gaseous InH2Et, name: ethyldihydridoindium | ωB97M-V//ωB97X-D3(BJ) | In 5p component of the MO hosting the attached electron after geometry relaxation of the anion: 71 % | In 5s component of the MO hosting the attached electron after geometry relaxation of the anion: 13 % | H 1s component of the MO hosting the attached electron after geometry relaxation of the anion: 7 % | excess-electron orbital RMS radius (optimised anion): 2.3 Å
gaseous InMe2(OMe), name: methoxodimethylindium | ωB97M-V//ωB97X-D3(BJ) | In 5p component of the MO hosting the attached electron after geometry relaxation of the anion: 43 % | In 5s component of the MO hosting the attached electron after geometry relaxation of the anion: 23 % | C 2p component of the MO hosting the attached electron after geometry relaxation of the anion: 11 % | O 2p component of the MO hosting the attached electron after geometry relaxation of the anion: 5 % | H 1s component of the MO hosting the attached electron after geometry relaxation of the anion: 5 % | portion of the geometry-optimised anion's extra-electron orbital falling outside the shells occupied in the free atoms: 9 %